BeS (P63/mmc) by r²SCAN+rVV10 → volume 12.3 Å³ per atom
AsNO (Cc) by LDA → volume 14.3 Å³ per atom